compound	symmetry	case	functional	result
VB2F8	C2/m	neutral F vacancy (site 1 of 3), 33-atom cell	rVV10	M_tot per cell 10 μB; highest spin moment of any atom 2.565 μB
V2Mo2S3Te5	P3m1, #156	-	PBEsol+DMFT	largest screened d-shell local moment in the paramagnetic phase 0.840 μB; maximum equal-time d-shell moment 2.051 μB
Fe2CoPt2Ni	P4mm	-	PET-OMat-S (machine-learned potential)	heat of formation -0.1 eV per atom
VK2Br6	Fm-3m, #225	-	DFT-r2SCAN	spin polarisation of the electronic states near the Fermi level 94.21 %; highest spin moment of any atom 1.204 μB
Sn2Cu2P3Sb	C2, #5	-	DFT-PBEsol	average volume per atom 22 Å^3/atom
AgHf6Sb2	-	(10-10)-oriented slab, ~13 Å thick, indexed on the ordered crystal's axes, outermost Hf replaced by Zr	SCAN+rVV10	density of electronic states g(E) within roughly 0.2 eV on either side of the Fermi level 0.926 states/eV per atom
TiCu4ZnAl2	P4/mmm	Ga substituting for Zn, 1 in 4	DFT-HSE06	density of electronic states g(E) within roughly 0.4 eV on either side of the Fermi level 0.314 states/eV per atom
Co5FeGe3	P63/mcm, #193	neutral Ge_Co defect (14-fold site), 36-site supercell	DFT-PBEsol	density of electronic states g(E) within roughly 0.4 eV on either side of the Fermi level 1.034 states/eV per atom; spin polarisation of the electronic states near the Fermi level -23.53 %; highest spin moment of any atom 2.501 μB